compound	space group	case	theory	remark	result
(110)-oriented ordered Zr0.2Ti0.8Fe surface	P4/mmm	d_slab = 6.3 Å	PBEsol	-	surface energy 2.64 J/m2
(010)-oriented Y3Ir surface	Pnma	d_slab = 4.6 Å	PBEsol	-	surface energy 0.98 J/m2
HfZr4Ag	P4/mmm	-	TM	-	average DOS within approximately ±0.4 eV of the Fermi level 1.128 states/eV per atom
Nb3MoN4	P-6m2	C substituting for N (next to 6 Nb), 1 in 16	PBEsol	-	substitution energy E_sub 1.17 eV
La3Ni4Si2	C2/m	-	SevenNet-0 (machine-learned potential)	-	volume per atom 19.7 Å^3/atom
zinc indium selenide	P3m1	two-dimensional (2D) nanosheet, 1L nanosheet	r²SCAN+rVV10	-	cleavage energy Ecl 0.50 J/m2
Pd5AuIn2	I4/mmm	point defect In_Pd (q = 0) (next to 4 In and 8 Pd), cell size N_atoms = 32	HSE06	doubtful	average DOS within approximately ±0.4 eV of the Fermi level 0.184 states/eV per atom
Ga3AlBAs5	Imm2	Sn substituting for Al, 1 in 5	r²SCAN+SOC	doubtful: it includes the strain energy of another functional's geometry	substitution energy E_sub 1.90 eV
Sc2CoRuC4	P-4m2	-	PBEsol+DMFT	-	largest screened d-shell local moment in the paramagnetic phase 0.253 μB; maximum instantaneous local moment of a d shell 1.504 μB; mass enhancement factor 1.279
(001)-oriented V4W3 surface	I4/mmm	d_slab = 10.6 Å	HSE06	doubtful: it includes the strain energy of another functional's geometry	surface energy 3.99 J/m2
Mo2Te2SeS	-	sheet	GW (G0W0 from PBE)	-	calculated bandgap energy 2.00 eV
Sr3SeF3	R-3	point defect Se_i (q = 0), cell size N_atoms = 28	HSE06	-	calculated largest eigenvalue gap in the neighborhood of the Fermi level 2.116 eV; calculated highest occupied to lowest unoccupied eigenvalue gap 1.286 eV